DFT results

Compound; Symmetry; Theory; Result
WCrB2; I41md, #109; DFT (r2SCAN); volume per atom 9.4 A^3/atom
LaMg2Rh2; I4/mmm, #139; DFT (r2SCAN); "free-carrier plasma frequency 4.16 eV; Fermi-surface rms average of vF 5.56 ×10⁵ m/s; ρ0λ product 17.0 ×10⁻¹⁶ Ω m²; ħω_p,min 3.57 eV; Drude plasma energy (maximum over directions) 5.13 eV; ρ × λ (best axis) 11.4 ×10⁻¹⁶ Ω m²"
beta-KFeSiO4; -; r2SCAN+U; volume per atom 15.4 A^3/atom
C24H28Co2; P-1, #2; r2SCAN+rVV10; "mean net atomic charge of Co from Bader analysis 0.72 e; mean net atomic charge of C from Bader analysis -0.10 e; mean net atomic charge of H from Bader analysis 0.03 e"
K2NaBiF6; P21/c, #14; DFT (r2SCAN); computed band gap Eg 5.53 eV
K2ThSe3; C2/m, #12; hybrid DFT (HSE06); "computed smallest direct band-gap energy Eg,dir 3.48 eV; bandgap calculated with spin–orbit coupling (SOC) 3.34 eV; computed smallest direct gap including spin–orbit coupling (SOC) 3.39 eV"
Rb2EuCl5; Pnma, #62; r2SCAN+rVV10; "mean net atomic charge of Rb from Bader analysis 0.86 e; mean net atomic charge of Eu from Bader analysis 2.00 e; mean net atomic charge of Cl from Bader analysis -0.75 e"
BaNiGe; C2/m, #12; DFT (r2SCAN); "free-carrier plasma frequency 2.64 eV; Fermi-surface rms average of vF 3.43 ×10⁵ m/s; ρ0λ product 26.8 ×10⁻¹⁶ Ω m²; ħω_p,min 1.92 eV; Drude plasma energy (maximum over directions) 3.25 eV; ρ × λ (best axis) 19.9 ×10⁻¹⁶ Ω m²"
LiTlTeSe3; Cmcm, #63; r2SCAN+rVV10; "R(450 nm) 49 %; R(550 nm) 56 %; R(633 nm) 56 %; R(650 nm) 55 %"
Sr3Mg2Cu2As4; P-3m1, #164; DFT (r2SCAN); electron effective mass m* 0.73 m_0
HfTiCoNi; F-43m; DFT (r2SCAN); "local magnetic moment on Hf 0.16 μ_B; local magnetic moment on Ti 0.48 μ_B; local magnetic moment on Co -1.43 μ_B; local magnetic moment on Ni 0.42 μ_B"
Ca2YIn3; P4/mmm, #123; DFT (r2SCAN); "R(450 nm) 63 %; R(550 nm) 63 %; R(633 nm) 58 %; R(650 nm) 58 %"
C22H38F6MnN8O4P; P-1; r2SCAN+rVV10; "principal component of the electric field gradient at the manganese site -2.27 ×10²¹ V/m²; asymmetry parameter of the electric field gradient at Mn 0.73; magnitude of CQ(Mn) 18.1 MHz; maximum manganese nuclear quadrupole resonance (NQR) frequency 5.00 MHz; principal component of the electric field gradient at the phosphorus site 0.56 ×10²¹ V/m²; asymmetry parameter of the electric field gradient at P 0.58"
CuZn15; P-6m2, #187; DFT (r2SCAN); density of states at the Fermi level 0.18 per eV per atom
GaTaF6; Fm-3m; r2SCAN shifted to the HSE06 gap; "photon energy at which the direct absorption coefficient reaches 10 μm⁻¹ 6.90 eV; absorption coefficient at 589 nm from direct transitions 0.00 per μm; ideal solar cell efficiency η (thickness L = 0.5 μm, direct absorption) 0.0 %"
BaRh6Si4; P-6m2; DFT (r2SCAN); "mean net atomic charge of Ba from Bader analysis 1.17 e; mean net atomic charge of Rh from Bader analysis -0.59 e; mean net atomic charge of Si from Bader analysis 0.60 e"
C5H5F3N2O3; P21/c; hybrid DFT (HSE06); "computed smallest direct band-gap energy Eg,dir 4.55 eV; bandgap calculated with spin–orbit coupling (SOC) 4.53 eV"
Ba3Ta2N5F2; I4/mmm, #139; DFT (r2SCAN); "mean net atomic charge of Ba from Bader analysis 1.51 e; mean net atomic charge of Ta from Bader analysis 2.56 e; mean net atomic charge of N from Bader analysis -1.58 e; mean net atomic charge of F from Bader analysis -0.88 e"
GdSb2; Cmce; r2SCAN+rVV10; net magnetization 0.00 μB per atom
LaFe2Ga; Pmma, #51; DFT (r2SCAN); "mean net atomic charge of La from Bader analysis 1.31 e; mean net atomic charge of Fe from Bader analysis -0.25 e; mean net atomic charge of Ga from Bader analysis -0.81 e"
rutile-type chromium dioxide; -; r2SCAN+U; "local magnetic moment on Cr 1.91 μ_B; local magnetic moment on O -0.16 μ_B"
In2UBr2Cl4; C2/m; r2SCAN+U shifted to the HSE06 gap; "n (λ = 589 nm, E at 41° to c) 1.91; RI at 589 nm (along b) 1.93; index of refraction at 46° to the a-axis for a wavelength of 589 nm 2.03"
Gd4TiO4Te4; C2/m, #12; DFT (r2SCAN); ΔHf -2.65 eV per atom
GdBi2O4Cl; P4/mmm, #123; DFT (r2SCAN); "principal component of the electric field gradient at the chlorine site 0.19 ×10²¹ V/m²; asymmetry parameter of the electric field gradient at Cl 0.00; magnitude of CQ(Cl) 0.375 MHz; maximum chlorine nuclear quadrupole resonance (NQR) frequency 0.188 MHz"
Ba2SrAu6; P6/mmm, #191; DFT (r2SCAN); "R(450 nm) 36 %; R(550 nm) 47 %; R(633 nm) 45 %; R(650 nm) 44 %"
Pd5InP; P4/mmm, #123; DFT (r2SCAN); "lightness (L*) 83; a* value -3; CIE 1976 b* coordinate 3; C* (CIELAB color) 4"
CsAg2Cl3; Immm, #71; r2SCAN+SOC; "spin-splitting energy ΔE (VB) 0.00 meV; spin-splitting parameter α of the valence band 0.00 eV Å; SOC-induced conduction-band spin splitting 0.00 meV; SOC-induced spin-splitting parameter α (conduction band) 0.00 eV Å"
Y2Pd3ZnAl4; P-4m2, #115; DFT (r2SCAN); "absorptive part of the interband relative permittivity at 3 eV 6.2; absorptive part of the interband relative permittivity at 5 eV 7.3"
NH4V3O8; P21/m, #11; r2SCAN+rVV10; electron effective mass m* 3.10 m_0
LiMg(SO4)F; P-1, #2; hybrid DFT (HSE06); "computed smallest direct band-gap energy Eg,dir 8.28 eV; bandgap calculated with spin–orbit coupling (SOC) 8.24 eV"
Sc3Cu4Ge2Si2; Immm, #71; DFT (r2SCAN); "mean net atomic charge of Sc from Bader analysis 1.57 e; mean net atomic charge of Cu from Bader analysis -0.34 e; mean net atomic charge of Ge from Bader analysis -1.16 e; mean net atomic charge of Si from Bader analysis -0.52 e"
VPt6In; P4/mmm, #123; DFT (r2SCAN); density of states at the Fermi level 0.64 per eV per atom